Calculated properties

Crystal	Symmetry	Method	Result	measured
calcite-type indium(III) borate	R-3c, #167	r2SCAN meta-GGA	unit-cell edge length a 4.841 Å; lattice parameter c 15.51 Å	a = 4.823, c = 15.456 Å (calcite type)
alpha-germanium(II) sulfide	-	DFT-LDA	computed widest DOS gap near the Fermi level EF 1.006 eV; computed HOMO-LUMO energy gap ΔEHL 1.006 eV	band gap 1.8 eV (300 K)